Calculated properties

| compound | space group | system | functional | remark | average magnitude of the atomic magnetic moments [Bohr magnetons] | largest absolute magnetic moment on any atom [Bohr magnetons] |
|---|---|---|---|---|---|---|
| TiSi | Pnma | randomly placed Ti atoms on Si sites, 12.0 per 100 lattice sites, or 24% of the Si sites, begun with parallel moments | DFT-PBEsol | the lattice partly rebuilt itself on relaxing; a cell changed shape, which a film might not allow; relaxed without spin | 0.00 | 0.03 |